DFT results

Within B2GP-PLYP-D3(BJ)//ωB97X-D3(BJ), gaseous ZrH4 (name: zirconium tetrahydride) (remark: not checked against measurements) is found to have an IE_v of 10.98 eV, an IE_ad (rearranged cation structure) of 8.27 eV, a vertical electron affinity of 0.57 eV, an adiabatic EA of 0.87 eV and an E(neutral) − E(anion) at the anion's equilibrium geometry of 1.07 eV.
Within r²SCAN ΔSCF, an In atom (with a share of the trapped electrons; neighbours O at 2.12, 2.20, 2.21, 2.23 and 2.29 Å; nearest metal In at 2.81 Å; 2.09 Å from the defect) at an O vacancy (charge 0; the missing O was bonded to 3 In; nearest metals In at 1.5 Å, In at 2.1 Å, In at 2.5 Å, Zn at 2.8 Å and Zn at 3.3 Å) in amorphous In-Ga-Zn oxide (In:Ga:Zn = 4:2:3) (remark: not checked against measurements; a learned potential made the glass) is found to have an In 3d core-level shift (CLS) from the mean In binding energy in the pristine film of -0.46 eV.
gaseous CF3CN (name: trifluoroacetonitrile) was studied in ωB97M-V without VV10//ωB97X-D3(BJ), where its dipole moment equals 1.39 D and its average static electronic dipole polarizability equals 4.75 Å3.
a free pair of neutral neon and lutetium atoms (most stable electronic state found) was studied in scalar-relativistic r²SCAN, where its highest occupied one-electron energy level at an internuclear separation of 1.2 Å equals -2.41 eV, its highest occupied one-electron energy level at an internuclear separation of 1.3 Å equals -2.28 eV, its highest occupied one-electron energy level at an internuclear separation of 1.4 Å equals -2.24 eV, its highest occupied one-electron energy level at an internuclear separation of 1.5 Å equals -2.25 eV, its highest occupied one-electron energy level at an internuclear separation of 1.6 Å equals -2.28 eV and its highest occupied one-electron energy level at an internuclear separation of 1.8 Å equals -2.36 eV.
Within PBEsol, Zn/Hf co-substituted wurtzite AlN with cation-site fractions of 8.33% Zn and 8.33% Hf (0 GPa, one Al40Zn4Hf4N48 quasirandom supercell, lowest of the unconstrained ferroelectric switching paths found, 48 formula units) (remark: not checked against measurements) is found to have a ΔE_sw (switching barrier) of 80.7 meV per formula unit.
Al3Pt2 (space group P-3m1) was studied in optB88-vdW//rev-vdW-DF2, where its Δ_fH at T = 298 K within the harmonic approximation equals -1.024 eV/atom.
Within harmonic transition-state theory on RPBE//rev-vdW-DF2, the reaction Al(iPr-amd)(CH3)2* → Al(iPr-amd)(CH3)* + CH3* on Cu(111) (iPr-amd: N,N'-diisopropylacetamidinate) (remark: the reactant is unbound in this method, so this means little) is found to have a log10 of the rate constant of the forward reaction in s⁻¹ at 200 °C of -4.8, a log10 of the rate constant of the forward reaction in s⁻¹ at 300 °C of -2.1 and a log10 of the rate constant of the forward reaction in s⁻¹ at 400 °C of -0.2.
Within ωB97M-V//ωB97X-D3(BJ), the gas-phase dissociation MePO3H2⁺ → CH3PO2OH⁺ (rearranged) + H (parent molecule: methylphosphonic acid) (remark: not checked against measurements) is found to have a D(0 K) of 2.45 eV.
A F-on-Te substitution (F_Te) in rhombohedral GeTe (dopant-favourable growth limit, (Δμ_F, Δμ_Te) = (-3.34, -0.08) eV with respect to the elements) was studied in r²SCAN+rVV10 with HSE06 band edges (remark: not checked against measurements), where its charge-state +1 formation energy (E_F at the VB maximum) equals 1.29 eV, its charge-state 0 formation energy (E_F at the VB maximum) equals 1.98 eV, its charge-state -1 formation energy (E_F at the VB maximum) equals 2.33 eV and its ΔH_f (E_F = E_VBM + E_g/2) equals 1.65 eV.
Within HSE06, a substitutional Mn dopant (Mn_Ge) in Ge (minimum-energy configuration at every charge state) is found to have a ΔE_f (q = 0) at a hydrostatic volume change ΔV/V_0 = -1.5% of 37 meV, a ΔE_f (q = 0) at a hydrostatic volume change ΔV/V_0 = +1.5% of -39 meV, a change in defect formation energy at -2% biaxial strain in the (001) plane, most favorable orientation, charge state 0 of -135 meV, an E_form(ε = -1%) − E_form(ε = 0), uniaxial σ ∥ [110], q = 0, lowest-energy orientation of -13 meV and an E_form(ε = +1%) − E_form(ε = 0), uniaxial σ ∥ [110], q = 0, lowest-energy orientation of -73 meV.
Within ωB97M-V//ωB97X-D3(BJ), dissociative electron attachment to gas-phase InH2F yielding F⁻ and InH2 (remark: not checked against measurements) is found to have a thermochemical onset at 0 K of 1.76 eV.
The (211) surface of Mo3Si (space group Pm-3n) (outer planes as cut: Mo2Si2/Mo2/Mo2/Mo2Si2 at depths of 0.0/0.5/1.5/2.0 Å) was studied in optB88-vdW//rev-vdW-DF2 (remark: not checked against measurements), where its work function φ equals 4.33 eV.
Within BEEF-vdW on rev-vdW-DF2 geometries, an ordered monolayer of the alkyne C6H10 (Si-H* + R-C≡CH → Si-CH=CHR*, R = butyl) on Si(111), with one H on each top Si atom (3.13 molecules per nm², 2 per cell) (remark: this kind of calculation missed its lab check; such changes were mostly too negative) is found to have a work function change upon coating (vacuum level shift, no band bending) of -0.82 eV.
Within harmonic transition-state theory on r²SCAN+rVV10//rev-vdW-DF2, the reaction tmm* + O* → CH2C(CH)CH2* + OH* on Ru(10-11) (tmm: trimethylenemethane) (remark: the same calculation in rev-vdW-DF2 missed its lab check on barriers) is found to have a common logarithm of the rate constant of the forward reaction in s⁻¹ per site, at 200 °C and unit coverages of -1.7, a common logarithm of the rate constant of the forward reaction in s⁻¹ per site, at 300 °C and unit coverages of 0.9, a common logarithm of the rate constant of the forward reaction in s⁻¹ per site, at 400 °C and unit coverages of 2.7 and a log₁₀(k_−1/s⁻¹), reverse step, per site with θ = 1 for each reacting adsorbate, T = 300 °C of 3.9.
the gas-phase reaction Mo(OiPr)6 + H2O → Mo(OH)(OiPr)5 + iPrOH was studied in PBE0-D3(BJ) (remark: not checked against measurements), where its enthalpy change of the reaction at 298 K equals 17.4 kJ/mol and its reaction entropy change at 298 K, 1 bar equals 41 J/(mol K).
Within HSE06, an As-on-O substitution (As_O) in α-quartz GeO2 (remark: the host's gap may be too narrow; not checked against measurements) is found to have a trap level E_t − E_v (+/3+) of 2.37 eV, a trap depth E_c − E_t (+/3+) of 3.49 eV, a trap level E_t − E_v (0/+) of 3.12 eV, a trap depth E_c − E_t (0/+) of 2.74 eV, a trap level E_t − E_v (−/0) of 4.56 eV and a trap depth E_c − E_t (−/0) of 1.29 eV.
Within RPBE on rescaled rev-vdW-DF2 geometries, N in-diffusion at Al/Sc-terminated Al3Sc(111) (N areal density 1.1 nm⁻², from the energetically preferred site in the top 2.15 Å to that 2.15–4.3 Å below the surface) (remark: not checked against measurements) is found to have an overall energy barrier without zero-point correction of 1.25 eV.
Within r²SCAN+rVV10, one NO molecule in densified glassy SiO2 (most stable site in a single supercell, center 2.96 Å from the nearest unperturbed host atom, shortest guest–host distance d(N–O) = 2.88 Å, static) (remark: the glass is a bond-switching model; the search can miss sites where the gas takes an electron or reacts) is found to have a q_Bader(molecule) of -0.02 e, a guest-to-free-molecule spin moment ratio of 0.99, a length of the intramolecular bond (r_intra) of 1.163 Å, a displacement of the most displaced atom of the amorphous host of 0.04 Å and a distortion energy of the glass matrix of 0.01 eV.
Within r²SCAN on r²SCAN+rVV10 geometries, a surface Ni atom (bonded to 5 Si, and to Zr of the adsorbate; 1.3 Å below the adsorbate-free surface's top heavy atom) beside intact adsorbed ZrCl4 on clean (010) face of orthorhombic NiSi (Pnma, shortest axis b) (adsorption density 0.89 nm⁻²) (remark: the thin slab distorts; the surface is metastable, as it has a lower form; a bond of the surface opens) is found to have a Ni Bader charge (ground state) of -0.54 e and a Bader charge of Ni with the core hole (hole charge included) of -0.15 e.
A vacancy on the Hf sublattice (V_Hf) in ordered Hf0.5Zr0.5O2 (space group Pc) (ordered alloy, ground-state structure in each charge state) was studied in r2SCAN (remark: not checked against measurements), where its lowest principal value of the elastic dipole tensor for q = -4, E_F = E_VBM (positive = expansive) equals 5.4 eV, its middle eigenvalue of the elastic dipole tensor, charge state -4, E_F at the valence band maximum (positive for lattice expansion) equals 18.9 eV and its maximum eigenvalue of the elastic dipole tensor P_ij for q = -4 and E_F = E_VBM (positive = expansive) equals 19.6 eV.
gaseous IrCp(C2H4)2⁺ (doublet, cation of: (cyclopentadienyl)bis(ethylene)iridium) was studied in ωB97X-D3(BJ), where its net Hirshfeld charge on the Ir atom equals 0.30 e, its Hirshfeld (stockholder) charge of coordinated cyclopentadienyl equals 0.39 e, its least positive Hirshfeld charge on one ethylene ligand equals 0.14 e, its most positive Hirshfeld charge on one ethylene ligand equals 0.17 e, its Hirshfeld spin on Ir equals 0.53 and its total Hirshfeld spin population of the C5H5 fragment equals 0.23.
One CO molecule in borophosphosilicate glass with three B and two P to 14 Si (modelled as Si28B6P4O75) (at one cell's lowest site, centred 2.84 Å from the nearest atom of the undisturbed glass, closest contact O to O 2.89 Å) was studied in r²SCAN on r²SCAN+rVV10 geometries (remark: not checked against measurements; the glass is a bond-switching model), where its E(host + dissolved gas) − E(host) − E(free gas) equals -0.04 eV.
Within HSE06, the vacancy-H pair (V_O–H_i) in monoclinic HfO2 (space group P21/c) (charge -2, spin 1/2, on the O site with 4 Hf at a mean 2.20 Å, about C1 symmetry, nucleus: Hf with 1 H at 2.05 Å and 6 O at 2.06 to 2.28 Å, 3.22 Å from the atom with the most spin) is found to have a N↑ − N↓ in the atom's Voronoi cell of 0.107 electrons, a l = 0 projected spin population in the atom's PAW sphere of 0.001 electrons, an atomic p spin population ρ_p (PAW sphere) of 0.002 electrons and a d-projected spin magnetization within the atom's PAW sphere of 0.072 electrons.
Hf0.5Zr0.5O2 (polar orthorhombic Pca2₁) doped with Ga on 6.25% of the cation sublattice and charge-balanced by vacancies on 1.56% of O sites (on a (001) polar-phase template at -2% epitaxial strain, in its own energetically favored orientation, one Hf15Zr15Ga2O63 quasirandom configuration) was studied in LDA (remark: not checked against measurements), where its energy above the polar Pca2_1 film equals -22.7 meV per formula unit.
oxygen vacancy in amorphous In–Ga–O (In:Ga = 1:2) (structure 4, 180 atoms per cell, E_F = E_C, μ = ½E(O2)) was studied in HISS (remark: a learned potential made the glass; not checked against measurements; corrected for the glass's own relaxation), where its sum of the lowest formation energy and the long-range migration barrier, charge +2 equals 4.98 eV.
gaseous Cu(dmap) (name: (1-dimethylamino-2-propoxo)copper) was studied in B2GP-PLYP-D3(BJ)//ωB97X-D3(BJ) (remark: not checked against measurements; the double hybrid and the other functionals disagree), where its IE_v equals 7.98 eV.
Within rev-vdW-DF2, Ir_2 cluster on monolayer MoTe2 (most stable structure located, not reacted with the substrate) (remark: the same calculation in r2SCAN+rVV10 missed its lab check; rests on an intact structure that is metastable against reacting with the surface) is found to have a cluster binding energy per atom vs. separated adatoms on the surface (positive = bound) of 0.27 eV, an energy to remove one atom from the cluster as an isolated adatom of 0.55 eV, an excess energy per atom relative to the bulk metal of 3.78 eV and an E_b/n relative to isolated gas-phase atoms (positive = bound) of 3.93 eV.
Within a mean-field microkinetic model on rev-vdW-DF2 (worse than guessing on published processes), thermal ALD of RuAl on Al-terminated RuAl(100) from RuH2(PF3)4, then Al(N(CH3)2)3, then H2 (doses: 10 Pa for 2 s then 100 Pa for 10 s then 100 Pa for 10 s, with 5 s purges) (remark: this model missed its lab check; growth from the precursor alone may be false; no growth of RuAl, with solid C favoured; that may be false, as this functional puts deposition too far uphill) is found to have a net Al loading per cycle at T = 100 °C of 0.00 atoms/nm², a net Ru loading per cycle at T = 100 °C of 0.00 atoms/nm², a net Al loading per cycle at T = 200 °C of 0.00 atoms/nm² and a net Ru loading per cycle at T = 200 °C of 0.00 atoms/nm².
an extra Cd atom in fluorosilicate glass (SiOF) with 7% F (Fermi level at mid-gap) was studied in DD-PBE0 on r²SCAN geometries (remark: not checked against measurements; the glass is a bond-switching model; no lower charge was tried), where its preferred charge state equals 1 e.
Within rev-vdW-DF2, Ta2O5 (space group C2/m) (remark: not checked against measurements; has imaginary modes) is found to have an enthalpy of formation at 298 K from solid Ta and O2 gas at 1 bar (harmonic approximation) of -2.950 eV/atom.
A surface Al atom (bonded to 6 Ni and 4 Al, and to C of the adsorbate; 0.1 Å below the adsorbate-free surface's top heavy atom; one of 2 alike) beside intact adsorbed C2H2 on bare NiAl(110) (coverage 1.08 per nm²) was studied in PBEsol ΔSCF on r²SCAN+rVV10 geometries (remark: its lab check passed, but had no case like this), where its Al 2p3/2 binding energy shift relative to the substrate peak equals -0.07 eV.
an O vacancy in amorphous In-Zn oxide (In:Zn = 1:3) (153-atom sample no. 6, Fermi level at the conduction band minimum, against ½O2) was studied in DD-PBE0 (remark: a learned potential made the glass; not checked against measurements; corrected for the glass's own relaxation), where its sum of the lowest formation energy and the long-range migration barrier, charge +2 equals 3.63 eV.